According to r2SCAN, an In atom (bonded to 6 O; 3.75 Å from the defect) at an O vacancy (charge 0; the missing O was bonded to 1 In, 1 Ga and 1 Zn; nearest metals Zn at 1.6 Å, Ga at 1.6 Å, In at 2.2 Å, Ga at 3.2 Å and Ga at 3.7 Å) in a-In–Ga–Zn–O with cation ratio In:Ga:Zn = 3:2:1 (remark: such values missed their lab check, which had only other elements; a learned potential made the glass) has a C_Q(¹¹⁵In) of 243 MHz and an electric field gradient asymmetry parameter of 0.61.
According to r2SCAN, an In atom (bonded to 5 O and 1 H; to 5 O without the defect; 1.99 Å from the defect) at an O vacancy holding two H (charge 0; as two H on metals; the missing O was bonded to 1 In and 2 Ga; nearest metals Ga at 2.0 Å, In at 2.0 Å, Ga at 2.4 Å, Ga at 3.0 Å and Ga at 3.2 Å) in amorphous ternary oxide containing indium and gallium in a mole ratio of 1 to 5 (remark: such values missed their lab check, which had only other elements; a learned potential made the glass) has a C_Q(¹¹⁵In) of 183 MHz and an electric field gradient asymmetry parameter of 0.46.
According to r2SCAN with semicore states, an In atom (bonded to 6 O at 2.04 to 2.44 Å) in a-In–Ga–Zn–O with cation ratio In:Ga:Zn = 2:3:1 (melt-quench model no. 8, without defects) (remark: such values missed their lab check, which had only other elements; a learned potential made the glass) has a C_Q(¹¹⁵In) of -146 MHz.
According to r2SCAN, an In atom (bonded to 5 O; to 6 O without the defect; 2.57 Å from the defect) at an O vacancy (charge +2; the missing O was bonded to 1 In and 3 Zn; nearest metals Zn at 2.1 Å, Zn at 2.3 Å, In at 2.6 Å, Zn at 2.9 Å and Zn at 2.9 Å) in amorphous ternary oxide containing indium and zinc in a mole ratio of 1 to 2 (remark: such values missed their lab check, which had only other elements; a learned potential made the glass) has a C_Q(¹¹⁵In) of -169 MHz and an electric field gradient asymmetry parameter of 0.58.
According to HSE06 on r2SCAN geometries, an In atom (neighbours O at 2.06, 2.08 and 2.14 Å; H at 1.82 Å; nearest metal In at 3.33 Å; 1.82 Å from the defect) at an O vacancy holding two H (charge 0; as two H on metals; the missing O was bonded to 3 In; nearest metals In at 2.2 Å, In at 2.3 Å, In at 2.4 Å, In at 3.2 Å and In at 3.2 Å) in a-In2O3 (remark: such values missed their lab check, which had only other elements; a learned potential made the glass; the sign means little, as η is near 1) has a C_Q(¹¹⁵In) of -278 MHz and an electric field gradient asymmetry parameter of 0.93.
At the HSE06 on r2SCAN geometries level, an In atom (neighbours O at 2.07, 2.12, 2.12 and 2.19 Å; H at 1.77 Å; nearest metal Zn at 2.86 Å; 1.77 Å from the defect) at interstitial H (charge -1; as H on metal; nearest metals In at 1.8 Å, Zn at 2.4 Å, Zn at 2.5 Å, In at 2.8 Å and Zn at 3.0 Å) in a-In–Ga–Zn–O with cation ratio In:Ga:Zn = 2:1:3 (remark: such values missed their lab check, which had only other elements; a learned potential made the glass; usually not the lowest form at this charge) shows a C_Q(¹¹⁵In) of -389 MHz and an electric field gradient asymmetry parameter of 0.67.
At the LAK on r2SCAN geometries level, an In atom (neighbours O at 2.11, 2.13, 2.16, 2.22, 2.33 and 2.39 Å; nearest metal Ga at 2.90 Å; 3.64 Å from the defect) at an O vacancy (charge +2; the missing O was bonded to 1 In, 2 Ga and 1 Zn; nearest metals Zn at 2.2 Å, Ga at 2.3 Å, Ga at 2.4 Å, In at 2.5 Å and Zn at 3.4 Å) in amorphous In-Ga-Zn oxide (In:Ga:Zn = 3:1:2) (remark: such values missed their lab check, which had only other elements; a learned potential made the glass; the sign means little, as η is near 1) shows a C_Q(¹¹⁵In) of -188 MHz and an electric field gradient asymmetry parameter of 0.96.
According to HSE06 on r2SCAN geometries, an In atom (bonded to 6 O; 3.27 Å from the defect) at an O vacancy holding two H (charge +2; as one H on metal and a hydroxyl; the missing O was bonded to 2 In and 2 Ga; nearest metals Ga at 1.8 Å, In at 2.4 Å, Ga at 2.4 Å, In at 2.4 Å and Ga at 3.4 Å) in amorphous In-Ga oxide (In:Ga = 3:1) (remark: such values missed their lab check, which had only other elements; a learned potential made the glass) has a C_Q(¹¹⁵In) of 273 MHz.
At the r2SCAN with semicore states level, an In atom (bonded to 6 O at 2.12 to 2.40 Å) in amorphous ternary oxide containing indium and gallium in a mole ratio of 2 to 1 (melt-quench model no. 8, without defects) (remark: such values missed their lab check, which had only other elements; a learned potential made the glass) shows a C_Q(¹¹⁵In) of 164 MHz.
According to r2SCAN, an In atom (bonded to 5 O; 3.86 Å from the defect) at an O vacancy with one H 2.4 Å away (charge -1; as H on metal; the missing O was bonded to 1 In and 2 Ga; the metals nearest to the vacant site are Ga at 1.3 Å, In at 1.9 Å, Ga at 2.2 Å, Ga at 3.6 Å and In at 3.6 Å) in amorphous In-Ga oxide (In:Ga = 1:1) (remark: such values missed their lab check, which had only other elements; a learned potential made the glass; metals trap two of the electrons, and in HSE06 such forms are almost never as stable as charge +1) has a C_Q(¹¹⁵In) of 222 MHz and an electric field gradient asymmetry parameter of 0.20.
According to HSE06 on r2SCAN geometries, an In atom (bonded to 5 O; to 6 O without the defect; 2.56 Å from the defect) at an O vacancy (charge +2; the missing O was bonded to 4 In; nearest metals In at 2.0 Å, In at 2.3 Å, In at 2.5 Å, In at 2.6 Å and In at 3.1 Å) in a-In–Ga–Zn–O with cation ratio In:Ga:Zn = 4:1:1 (remark: such values missed their lab check, which had only other elements; a learned potential made the glass; includes a lasting rearrangement of the glass) has a C_Q(¹¹⁵In) of 289 MHz.
At the r2SCAN with semicore states level, an In atom (bonded to 6 O at 2.09 to 2.33 Å) in a-InGaZnO4 obtained at a quenching rate of 3 K ps⁻¹ (melt-quench model no. 6, without defects) (remark: such values missed their lab check, which had only other elements; a learned potential made the glass) shows a C_Q(¹¹⁵In) of 227 MHz.
At the HSE06 on r2SCAN geometries level, an In atom (bonded to 6 O; 2.78 Å from the defect) at interstitial H (charge +1; as a hydroxyl; nearest metals In at 2.5 Å, In at 2.6 Å, Zn at 2.7 Å, In at 2.8 Å and Zn at 2.9 Å) in amorphous ternary oxide containing indium and zinc in a mole ratio of 2 to 1 (remark: such values missed their lab check, which had only other elements; a learned potential made the glass) shows a C_Q(¹¹⁵In) of 175 MHz.
At the LAK on r2SCAN geometries level, an In atom (bonded to 5 O; 2.87 Å from the defect) at interstitial H (charge +1; as a hydroxyl; nearest metals In at 2.6 Å, In at 2.7 Å, In at 2.8 Å, In at 2.9 Å and In at 3.0 Å) in amorphous In-Zn oxide (In:Zn = 5:1) (remark: such values missed their lab check, which had only other elements; a learned potential made the glass) shows a C_Q(¹¹⁵In) of -242 MHz.
According to LAK on r2SCAN geometries, an In atom (bonded to 4 O and 1 H; to 5 O without the defect; 1.87 Å from the defect) at interstitial H (charge -1; as H on metal; nearest metals Ga at 1.6 Å, In at 1.9 Å, Ga at 2.9 Å, Ga at 3.3 Å and In at 3.6 Å) in amorphous ternary oxide containing indium and gallium in a mole ratio of 1 to 2 (remark: such values missed their lab check, which had only other elements; a learned potential made the glass; usually not the lowest form at this charge) has a C_Q(¹¹⁵In) of 208 MHz.
At the LAK on r2SCAN geometries level, an In atom (bonded to 5 O at 2.08 to 2.36 Å) in amorphous In-Ga-Zn oxide (In:Ga:Zn = 1:3:6) (defect-free, quenched sample 6) (remark: such values missed their lab check, which had only other elements; a learned potential made the glass) shows a C_Q(¹¹⁵In) of 281 MHz.
According to LAK on r2SCAN geometries, an In atom (bonded to 5 O; to 6 O without the defect; 2.65 Å from the defect) at interstitial H (charge +1; as a hydroxyl; nearest metals Zn at 2.3 Å, Zn at 2.5 Å, In at 2.6 Å, In at 2.8 Å and In at 2.8 Å) in a-In–Ga–Zn–O with cation ratio In:Ga:Zn = 3:1:1 (remark: such values missed their lab check, which had only other elements; a learned potential made the glass; includes a lasting rearrangement of the glass; the sign means little, as η is near 1) has a C_Q(¹¹⁵In) of 198 MHz.
At the r2SCAN level, an In atom (bonded to 5 O; 3.59 Å from the defect) at an O vacancy (charge +2; the missing O was bonded to 2 In and 1 Ga; nearest metals Ga at 1.3 Å, In at 2.4 Å, In at 2.5 Å, Zn at 2.9 Å and In at 3.3 Å) in a-In–Ga–Zn–O with cation ratio In:Ga:Zn = 10:1:1 (remark: such values missed their lab check, which had only other elements; a learned potential made the glass; includes a lasting rearrangement of the glass) shows a C_Q(¹¹⁵In) of 195 MHz and an electric field gradient asymmetry parameter of 0.80.
At the LAK on r2SCAN geometries level, an In atom (bonded to 6 O; 3.90 Å from the defect) at an O vacancy (charge +2; the missing O was bonded to 1 In and 2 Zn; nearest metals In at 2.2 Å, Zn at 2.7 Å, Zn at 2.8 Å, Zn at 2.8 Å and Zn at 3.0 Å) in a-In–Ga–Zn–O with cation ratio In:Ga:Zn = 5:1:6 (remark: such values missed their lab check, which had only other elements; a learned potential made the glass; includes a lasting rearrangement of the glass) shows a C_Q(¹¹⁵In) of 84 MHz.